Simulation summary

clean Co(0001), surface Co atom (bonded to 9 Co, and to N of the adsorbate; 0.2 Å above the adsorbate-free surface's top heavy atom) beside reacted SiMe3(NHSiMe3) (split into C5H16NSi2 (on Co) and CH3 (on Co)), coverage 0.68 per nm² by r2SCAN ΔSCF on r2SCAN+rVV10 geometries (remark: its lab check passed, but had no case like this; its calibration, in a metal, may not carry over; other products may be lower; about the mean of a spin-split line) => Co 2p3/2 core-level binding energy relative to E$_{F}$ (calibrated against one experimental peak) 778.30 eV